{"compound": "InGa2P2Sb", "space_group": "Imm2", "method": "LDA", "enthalpy of formation [eV/atom]": -0.19}
{"compound": "SnGe₄C₇", "space_group": "P3m1, #156", "method": "r2SCAN", "mass density [g/cm3]": 5.858, "avg. NN distance rNN [Å]": 1.823, "lattice parameter a [Å]": 2.782, "unit cell dimension c [Å]": 20.87, "average distance from the C site to its 4 nearest neighbors [Å]": 1.756}